DFT results

* SF<sub>6</sub> + bare siloxane-terminated α-quartz SiO<sub>2</sub>(0001) system, coverage 0.70 per nm², intact: r²SCAN+rVV10 (remark: not checked against measurements) electronic adsorption energy ΔE<sub>ads</sub>, exothermic negative -0.24 eV